{"formula": "ordered MoS1.25Se0.75", "sg": "Pm", "case": "(001) in-plane biaxial strain of +1.6%", "xc": "GFN1-xTB (tight binding)", "conduction-band effective mass [m_0]": 0.81}
{"formula": "HfSnGe2O8", "sg": "Cmm2", "case": "-2.4% biaxial strain in the (010) plane", "xc": "mBJ", "conduction-band effective mass [m_0]": 0.38}
{"formula": "Al2InGa3As6", "sg": "P31m", "case": "-0.8% biaxial strain in the (0001) plane", "xc": "PBE+D3(BJ)", "conduction-band effective mass [m_0]": 0.05}
{"formula": "GaAl3O6", "sg": "R3", "xc": "r2SCAN meta-GGA", "conduction-band effective mass [m_0]": 0.40}